Computed values

GaTe, sheet
functional: DFT-PBEsol
remark: doubtful
hole effective mass (harmonic mean over directions): 2.214 m_0

CsCl-type TlI
functional: DFT (LDA)
remark: doubtful
hole effective mass (harmonic mean over directions): 0.464 m_0

Cd4Se3Te (Cm, #8), applied [010]–[100] shear of +2.25%
functional: DFT (r2SCAN)
hole effective mass (harmonic mean over directions): 0.228 m_0
strain energy Es: 0.531 meV per atom
shear stress τ: 0.245 GPa

Sr2HfTiO6 (Fm-3m)
functional: mBJ
hole effective mass (harmonic mean over directions): 1.378 m_0

MgCd2Zn2O5 (C2/m, #12), under uniaxial strain of -0.75% in the [100] direction
functional: DFT-PBE
remark: doubtful
hole effective mass (harmonic mean over directions): 1.191 m_0

InScO3 (C2/m, #12)
functional: DFT-PBEsol
hole effective mass (harmonic mean over directions): 2.696 m_0

Li4AsH (I41/a, #88)
functional: DFT-PBEsol
hole effective mass (harmonic mean over directions): 0.982 m_0
VRH shear modulus G: 10.94 GPa
Young's modulus (Voigt–Reuss–Hill average): 29.12 GPa
C11: 37.94 GPa
C12: 22.76 GPa

rhombohedral AlF3, external pressure of 2 GPa
functional: DFT-PBE
remark: doubtful
hole effective mass (harmonic mean over directions): 5.263 m_0

Cd3Te3O10 (P21)
functional: DFT-PBEsol
hole effective mass (harmonic mean over directions): 2.650 m_0

AgScO2 (P3m1, #156)
functional: DFT (r2SCAN)
remark: doubtful
hole effective mass (harmonic mean over directions): 2.952 m_0

Ga7P6As (R3m)
functional: DFT-PBEsol
hole effective mass (harmonic mean over directions): 0.228 m_0

Li5SbO (F-43m, #216)
functional: DFT-PBE
hole effective mass (harmonic mean over directions): 0.247 m_0

In2GaAlN4 (Pm, #6)
functional: DFT (r2SCAN)
hole effective mass (harmonic mean over directions): 0.409 m_0

YLuO3 (R-3c, #167)
functional: DFT-PBE
hole effective mass (harmonic mean over directions): 0.783 m_0

RbCsCuBr4 (I-4m2)
functional: DFT-PBEsol
remark: doubtful: the gap is so narrow that the bands may be inverted
hole effective mass (harmonic mean over directions): 1.243 m_0

KAgAlF5 (Pmmm), +2.25% shear strain between [001] and [100]
functional: PBE+D3
remark: doubtful
hole effective mass (harmonic mean over directions): 5.234 m_0